Computed values

[rev-vdW-DF2] Ge4S2SeTe (Pm), sheet, 2 layers: electron effective mass = 0.21 m₀
[r2SCAN+D4] zinc-blende gallium antimonide: cell volume per atom = 28.5 Å³ per atom
[LDA] orthorhombic FeNiB (No. 46): calculated band-gap energy = 0.00 eV
[PBE+D3(BJ)] monoclinic TaSnSe4 (No. 10), bismuth-on-tin substitution (Bi_Sn), 1 in 4: cell length a = 5.882 Å, b = 3.659 Å, cell parameter along the c axis = 6.817 Å, average distance from the dopant site to its 6 nearest neighbors = 2.862 Å, relative change in volume per atom = 1.140 %
[PBE] monoclinic HfTi2TaSi8 (No. 6), neutral silicon vacancy defect (Vac_Si) (site 3 of 8), 24-atom cell: density of electronic states g(E) within roughly 0.4 eV on either side of the Fermi level = 0.306 states/eV per atom
[LDA] MoTe4Br (P-1) (remark: doubtful: it includes the strain energy of another functional's geometry): formation enthalpy = -0.28 eV per atom
[PET-OMAD-S (machine-learned potential)] monoclinic ordered PtGe0.5Si0.5 (No. 11) (remark: without LO-TO splitting): maximum zone-center phonon frequency (no LO-TO splitting) = 380 cm⁻¹
[PBE] tetragonal K2CdSiSe4 (No. 82), lithium-on-cadmium substitution (Li_Cd), 1 in 4: cell length a = 7.468 Å, cell parameter along the c axis = 8.864 Å, average distance from the dopant site to its 4 nearest neighbors = 2.548 Å, relative change in volume per atom = -0.898 %
[PBE] MgMnGe, (001) film, about 13 Å thick, with Ga for the outermost Mg: largest on-site spin moment = 2.236 Bohr magnetons
[PBEsol] monoclinic Cs2NbSbW2O12 (No. 12): formation enthalpy = -2.24 eV per atom
[optB88-vdW] Sc3In2GaN6 (C2/m) (remark: doubtful): electron effective mass = 0.64 m₀
[PW91] rhombohedral ordered In0.8Ga0.2Te (No. 166): incompressibility = 40 GPa
[PBE] L12 MnPt3 (Pm-3m), In substituting for Mn, 1 in 8: density of electronic states g(E) within roughly 0.4 eV on either side of the Fermi level = 0.788 states/eV per atom, spin polarisation in the vicinity of the Fermi level = 23.74 %, total spin magnetic moment of the cell = 30.2 Bohr magnetons, largest on-site spin moment = 3.807 Bohr magnetons
[rev-vdW-DF2] rhombohedral TiCrCl6 (No. 146): largest on-site spin moment = 2.992 Bohr magnetons
[PBE] ZnPb (Pm-3m), neutral O interstitial, 32-atom cell: density of electronic states g(E) within roughly 0.4 eV on either side of the Fermi level = 0.449 states/eV per atom
[PBE] monoclinic ordered Ga0.4Al0.6Sb (100) (No. 5), 9.7 Å film: EA = 4.04 eV
[PBE] Ti2Si3C5 (P3m1), Ta substituting for Ti (site 2 of 2), 1 in 6: total spin magnetic moment of the cell = 1 Bohr magnetons, largest on-site spin moment = 0.127 Bohr magnetons
[PBE+D3(BJ)] 1T-PtSe2 (P-3m1), neutral Se vacancy, under -2% of biaxial strain in the (0001) plane, 27-atom cell: avg. 1NN radial relaxation around the defect (+ outward, − inward) = -0.006 Å, maximum host-atom displacement = 0.086 Å
[LDA] monoclinic HfZrTaSe6 (No. 8), ultrathin sheet, 1 layer: density of electronic states g(E) within roughly 0.2 eV on either side of the Fermi level = 0.331 states/eV per atom
[PBE] monoclinic Sc4InGaN6 (No. 12), neutral scandium vacancy defect (Vac_Sc) (site 1 of 2), 24-atom cell (remark: doubtful): total spin magnetic moment of the cell = 0.053 Bohr magnetons, largest on-site spin moment = 0.029 Bohr magnetons
[MACE-MPA-0+D3(BJ) (machine-learned potential)] monoclinic Al5InAs6 (No. 8): cell volume per atom = 23.6 Å³ per atom
[MACE-MPA-0 (machine-learned potential)] ZrTiN2 (R-3m), neutral O interstitial, 32-atom cell, from the pure elements: energy of formation = 0.79 eV
[r2SCAN] CdHgZnS3 (P3m1), Mn substituting for Zn, under +2% of biaxial strain in the (0001) plane (on the ordered crystal's own axes), 1 in 4: total spin magnetic moment of the cell = 5 Bohr magnetons, largest on-site spin moment = 4.308 Bohr magnetons
[HSE06@PBE] orthorhombic Ge2N2O (010) (No. 36), 5.8 Å film: EA = 4.41 eV